DFT results

| Formula | Case | Functional | Remark | Initial-state O 1s binding-energy shift (relative to its element's mean in the defect-free film) [eV] | Initial-state O 1s binding-energy shift (relative to the same atom without the defect) [eV] |
|---|---|---|---|---|---|
| amorphous multicomponent oxide with In, Ga and Zn cations in a mole ratio of 5:1:3 | O atom (bonded to 2 In and 1 Ga; 3.36 Å from the defect) at an O vacancy (charge 0; the missing O was bonded to 3 In and 1 Zn; nearest metals Zn at 1.7 Å, In at 2.0 Å, In at 2.2 Å, In at 2.8 Å and Zn at 3.0 Å) | DFT (r2SCAN) | not checked against measurements; a learned potential made the glass; it may ionize in a larger cell; with the core hole its sign may differ | -0.10 | -0.21 |
| amorphous In-Zn mixed oxide with a molar In-to-Zn ratio of 1:2 | O atom (bonded to 2 In and 2 Zn; 2.88 Å from the defect) at an O vacancy (charge 0; the missing O was bonded to 2 In and 2 Zn; nearest metals In at 1.7 Å, Zn at 2.1 Å, Zn at 2.4 Å, In at 2.6 Å and Zn at 3.2 Å) | DFT (r2SCAN) | not checked against measurements; a learned potential made the glass; it may ionize in a larger cell; with the core hole its sign may differ | 0.66 | 0.08 |
| amorphous In-Ga mixed oxide with a molar In-to-Ga ratio of 1:1 | O atom (bonded to 4 In and 1 Ga; 2.93 Å from the defect) at an O vacancy holding one H (charge -1; as H on metal; the missing O was bonded to 4 In; nearest metals In at 2.0 Å, In at 2.1 Å, In at 2.3 Å, In at 2.4 Å and In at 3.8 Å) | DFT (r2SCAN) | not checked against measurements; a learned potential made the glass; it may ionize in a larger cell; metals trap two of the electrons, and in HSE06 such forms are almost never as stable as charge +1; without the cell's charged background, about 0.2 eV higher per unit of positive charge; with the core hole its sign may differ | -0.58 | -0.26 |
| amorphous Ga-Zn mixed oxide with a molar Ga-to-Zn ratio of 1:5 | O atom (bonded to 1 Ga and 2 Zn; 2.85 Å from the defect) at interstitial H (charge -1; as H on metal; nearest metals Zn at 1.5 Å, Zn at 2.0 Å, Zn at 2.7 Å, Zn at 2.8 Å and Zn at 3.0 Å) | DFT (r2SCAN) | not checked against measurements; a learned potential made the glass; usually not the lowest form at this charge; without the cell's charged background, about 0.2 eV higher per unit of positive charge; with the core hole its sign may differ | -0.41 | -0.05 |
| amorphous Ga-Zn oxide (Ga:Zn = 1:1) | O atom (bonded to 2 Ga and 1 Zn; to 3 Ga without the defect; 3.35 Å from the defect) at an O vacancy holding one H (charge +1; as H on metal; the missing O was bonded to 1 Ga and 2 Zn; nearest metals Zn at 1.6 Å, Zn at 1.9 Å, Ga at 2.8 Å, Ga at 3.2 Å and Ga at 3.4 Å) | DFT (r2SCAN) | not checked against measurements; a learned potential made the glass; includes a lasting rearrangement of the glass; without the cell's charged background, about 0.2 eV higher per unit of positive charge; with the core hole its sign may differ | 0.51 | 0.19 |
| amorphous In-Ga mixed oxide with a molar In-to-Ga ratio of 2:1 | O atom (bonded to 2 In and 1 Ga; 3.42 Å from the defect) at interstitial H (charge -1; as a hydroxyl; nearest metals Ga at 2.4 Å, In at 2.5 Å, In at 2.7 Å, In at 2.9 Å and In at 3.0 Å) | DFT (r2SCAN) | not checked against measurements; a learned potential made the glass; the structure isn't a minimum in HSE06; it may ionize in a larger cell; metals trap two of the electrons, and in HSE06 such forms are almost never as stable as charge +1; without the cell's charged background, about 0.2 eV higher per unit of positive charge; with the core hole its sign may differ | -0.51 | 0.15 |
| Ga₂O₃ with an amorphous structure | O atom (bonded to 3 Ga; 3.10 Å from the defect) at an O vacancy (charge 0; the missing O was bonded to 3 Ga; nearest metals Ga at 1.6 Å, Ga at 1.8 Å, Ga at 2.1 Å, Ga at 3.1 Å and Ga at 3.3 Å) | DFT (r2SCAN) | not checked against measurements; a learned potential made the glass; with the core hole its sign may differ | 0.38 | -0.28 |
| amorphous In-Ga-Zn oxide (In:Ga:Zn = 1:3:6) | O atom (bonded to 2 Ga and 1 Zn; 2.79 Å from the defect) at an O vacancy holding one H (charge -1; as H on metal; the missing O was bonded to 1 Ga and 3 Zn; nearest metals Zn at 1.9 Å, Zn at 2.0 Å, Ga at 2.1 Å, Zn at 2.7 Å and Ga at 2.8 Å) | DFT (r2SCAN) | not checked against measurements; a learned potential made the glass; metals trap two of the electrons, and in HSE06 such forms are almost never as stable as charge +1; without the cell's charged background, about 0.2 eV higher per unit of positive charge; with the core hole its sign may differ | 0.19 | -0.04 |
| amorphous multicomponent oxide with In, Ga and Zn cations in a mole ratio of 3:2:1 | O atom (bonded to 2 In and 2 Ga; 2.51 Å from the defect) at an O vacancy (charge +2; the missing O was bonded to 1 In, 2 Ga and 1 Zn; nearest metals In at 2.3 Å, Zn at 2.4 Å, Ga at 2.6 Å, Ga at 2.7 Å and Ga at 3.1 Å) | DFT (r2SCAN) | not checked against measurements; a learned potential made the glass; without the cell's charged background, about 0.2 eV higher per unit of positive charge; with the core hole its sign may differ | 0.95 | 0.17 |
| amorphous Ga-Zn mixed oxide with a molar Ga-to-Zn ratio of 5:1 | O atom (bonded to 3 Ga; 2.83 Å from the defect) at interstitial H (charge +1; as a hydroxyl; nearest metals Ga at 2.4 Å, Ga at 2.4 Å, Ga at 2.8 Å, Zn at 2.9 Å and Ga at 3.0 Å) | DFT (r2SCAN) | not checked against measurements; a learned potential made the glass; without the cell's charged background, about 0.2 eV higher per unit of positive charge; with the core hole its sign may differ | 0.44 | 0.07 |
| amorphous InGaZnO4 (cooled at 3 K/ps) | O atom (bonded to 1 In, 1 Ga and 1 Zn; 3.83 Å from the defect) at an O vacancy with one H 3.7 Å away (charge -1; as H on metal; the missing O was bonded to 1 In, 1 Ga and 2 Zn; the metals nearest to the vacant site are Ga at 1.2 Å, Ga at 1.7 Å, Ga at 2.8 Å, Zn at 3.0 Å and In at 3.3 Å) | DFT (r2SCAN) | not checked against measurements; a learned potential made the glass; it may ionize in a larger cell; metals trap two of the electrons, and in HSE06 such forms are almost never as stable as charge +1; without the cell's charged background, about 0.2 eV higher per unit of positive charge; with the core hole its sign may differ | -0.26 | 0.10 |
| amorphous multicomponent oxide with In, Ga and Zn cations in a mole ratio of 2:1:3 | O atom (bonded to 1 In, 1 Ga and 2 Zn; 3.15 Å from the defect) at an O vacancy holding one H (charge -1; as H on metal; the missing O was bonded to 2 In and 1 Ga; nearest metals In at 1.9 Å, Ga at 1.9 Å, In at 2.4 Å, Zn at 2.6 Å and Zn at 3.3 Å) | DFT (r2SCAN) | not checked against measurements; a learned potential made the glass; it may ionize in a larger cell; metals trap two of the electrons, and in HSE06 such forms are almost never as stable as charge +1; without the cell's charged background, about 0.2 eV higher per unit of positive charge; with the core hole its sign may differ | -0.07 | -0.18 |
| amorphous multicomponent oxide with In, Ga and Zn cations in a mole ratio of 4:1:1 | O atom (bonded to 4 In; 3.75 Å from the defect) at interstitial H (charge -1; as a hydroxyl; nearest metals In at 2.5 Å, In at 2.7 Å, In at 2.8 Å, In at 3.2 Å and In at 3.3 Å) | DFT (r2SCAN) | not checked against measurements; a learned potential made the glass; metals trap two of the electrons, and in HSE06 such forms are almost never as stable as charge +1; includes a lasting rearrangement of the glass; without the cell's charged background, about 0.2 eV higher per unit of positive charge; with the core hole its sign may differ | -0.33 | -0.14 |
| amorphous In-Ga mixed oxide with a molar In-to-Ga ratio of 1:2 | O atom (bonded to 3 In and 1 Ga; 3.74 Å from the defect) at interstitial H (charge -1; as H on metal; nearest metals Ga at 1.5 Å, Ga at 1.9 Å, Ga at 2.8 Å, In at 3.0 Å and Ga at 3.1 Å) | DFT (r2SCAN) | not checked against measurements; a learned potential made the glass; usually not the lowest form at this charge; without the cell's charged background, about 0.2 eV higher per unit of positive charge; with the core hole its sign may differ | -0.22 | -0.08 |
| amorphous Ga-Zn mixed oxide with a molar Ga-to-Zn ratio of 2:1 | O atom (bonded to 2 Ga and 1 Zn; 3.17 Å from the defect) at an O vacancy (charge 0; the missing O was bonded to 2 Ga and 1 Zn; nearest metals Ga at 1.4 Å, Ga at 1.7 Å, Zn at 2.3 Å, Ga at 3.1 Å and Ga at 3.1 Å) | DFT (r2SCAN) | not checked against measurements; a learned potential made the glass; with the core hole its sign may differ | -0.44 | 0.20 |
| amorphous multicomponent oxide with In, Ga and Zn cations in a mole ratio of 1:3:2 | O atom (of a hydroxyl; neighbours Ga at 2.05 Å (which has 3 O), Zn at 2.11 Å (4 O), In at 2.34 Å (6 O); H at 0.983 Å; 0.98 Å from the defect) at interstitial H (charge -1; as a hydroxyl; nearest metals Ga at 2.3 Å, Zn at 2.4 Å, Zn at 2.7 Å, In at 2.8 Å and Ga at 2.8 Å) | DFT (r2SCAN) | not checked against measurements; a learned potential made the glass; metals trap two of the electrons, and in HSE06 such forms are almost never as stable as charge +1; includes a lasting rearrangement of the glass; without the cell's charged background, about 0.2 eV higher per unit of positive charge; with the core hole its sign may differ | 1.03 | 1.09 |
| amorphous In-Ga oxide (In:Ga = 1:5) | O atom (bonded to 3 Ga; 2.70 Å from the defect) at an O vacancy with one H 3.0 Å away (charge -1; as H on metal; the missing O was bonded to 3 Ga; the metals nearest to the vacant site are Ga at 1.4 Å, Ga at 1.7 Å, Ga at 2.2 Å, Ga at 3.5 Å and Ga at 3.5 Å) | DFT (r2SCAN) | not checked against measurements; a learned potential made the glass; metals trap two of the electrons, and in HSE06 such forms are almost never as stable as charge +1; includes a lasting rearrangement of the glass; without the cell's charged background, about 0.2 eV higher per unit of positive charge; with the core hole its sign may differ | 0.60 | -0.06 |
| amorphous multicomponent oxide with In, Ga and Zn cations in a mole ratio of 1:2:1 | O atom (bonded to 1 In, 1 Ga and 1 Zn; 2.62 Å from the defect) at interstitial H (charge -1; as H on metal; nearest metals Ga at 1.6 Å, Zn at 2.6 Å, Ga at 2.8 Å, Zn at 2.9 Å and In at 3.0 Å) | DFT (r2SCAN) | not checked against measurements; a learned potential made the glass; usually not the lowest form at this charge; includes a lasting rearrangement of the glass; without the cell's charged background, about 0.2 eV higher per unit of positive charge; with the core hole its sign may differ | -0.46 | -0.07 |
| amorphous multicomponent oxide with In, Ga and Zn cations in a mole ratio of 1:4:1 | O atom (neighbours Ga at 1.82 Å (which has 3 O), Ga at 1.86 Å (5 O), Zn at 2.02 Å (5 O); 2.86 Å from the defect) at interstitial H (charge -1; as H on metal; nearest metals Ga at 1.6 Å, Zn at 1.8 Å, Ga at 2.8 Å, Ga at 2.9 Å and In at 3.1 Å) | DFT (r2SCAN) | not checked against measurements; a learned potential made the glass; usually not the lowest form at this charge; includes a lasting rearrangement of the glass; without the cell's charged background, about 0.2 eV higher per unit of positive charge; with the core hole its sign may differ | -0.60 | -0.67 |
| amorphous In-Ga-Zn oxide (In:Ga:Zn = 10:1:1) | O atom (bonded to 3 In; 3.99 Å from the defect) at an O vacancy (charge +2; the missing O was bonded to 2 In and 1 Zn; nearest metals Zn at 2.2 Å, In at 2.3 Å, In at 2.9 Å, Ga at 3.0 Å and In at 3.6 Å) | DFT (r2SCAN) | not checked against measurements; a learned potential made the glass; without the cell's charged background, about 0.2 eV higher per unit of positive charge; with the core hole its sign may differ | -0.01 | 0.10 |
| amorphous multicomponent oxide with In, Ga and Zn cations in a mole ratio of 1:1:2 | O atom (bonded to 1 In, 1 Ga and 2 Zn; 3.15 Å from the defect) at interstitial H (charge -1; as H on metal; nearest metals Zn at 1.8 Å, Zn at 1.8 Å, Zn at 2.5 Å, Zn at 2.7 Å and In at 3.0 Å) | DFT (r2SCAN) | not checked against measurements; a learned potential made the glass; usually not the lowest form at this charge; without the cell's charged background, about 0.2 eV higher per unit of positive charge; with the core hole its sign may differ | 0.26 | -0.04 |
| amorphous multicomponent oxide with In, Ga and Zn cations in a mole ratio of 2:3:1 | O atom (bonded to 2 In, 1 Ga and 1 Zn; 3.17 Å from the defect) at an O vacancy with one H 4.2 Å away (charge -1; as H on metal; the missing O was bonded to 2 In and 2 Ga; the metals nearest to the vacant site are In at 1.6 Å, Zn at 1.8 Å, Ga at 1.9 Å, Ga at 3.1 Å and Ga at 3.6 Å) | DFT (r2SCAN) | not checked against measurements; a learned potential made the glass; it may ionize in a larger cell; metals trap two of the electrons, and in HSE06 such forms are almost never as stable as charge +1; without the cell's charged background, about 0.2 eV higher per unit of positive charge; with the core hole its sign may differ | -0.59 | -0.05 |
| amorphous In-Zn mixed oxide with a molar In-to-Zn ratio of 1:5 | O atom (bonded to 4 Zn; 3.03 Å from the defect) at an O vacancy with one H 3.5 Å away (charge -1; as H on metal; the missing O was bonded to 1 In and 3 Zn; the metals nearest to the vacant site are In at 1.6 Å, Zn at 1.9 Å, Zn at 2.6 Å, Zn at 2.6 Å and Zn at 3.0 Å) | DFT (r2SCAN) | not checked against measurements; a learned potential made the glass; metals trap two of the electrons, and in HSE06 such forms are almost never as stable as charge +1; includes a lasting rearrangement of the glass; without the cell's charged background, about 0.2 eV higher per unit of positive charge; with the core hole its sign may differ | 0.22 | 0.37 |
| amorphous Ga-Zn mixed oxide with a molar Ga-to-Zn ratio of 1:2 | O atom (bonded to 4 Zn; 3.44 Å from the defect) at an O vacancy holding one H (charge +1; as H on metal; the missing O was bonded to 4 Zn; nearest metals Zn at 1.7 Å, Zn at 2.0 Å, Zn at 2.2 Å, Zn at 2.7 Å and Zn at 3.2 Å) | DFT (r2SCAN) | not checked against measurements; a learned potential made the glass; without the cell's charged background, about 0.2 eV higher per unit of positive charge; with the core hole its sign may differ | -0.04 | -0.14 |